vacant O site with 2 additional H near the a-SiO2/a-InGaZnO4 interface (model #2), distance from interface 1 into the amorphous SiO2: 5.7 Å; r²SCAN (remark: one site in one model; not checked against measurements); binding energy (positive if bound) relative to 2 separate atoms of interstitial H 5.0 Å into the amorphous SiO2, Fermi level at the CBM of amorphous InGaZnO4 1.16 eV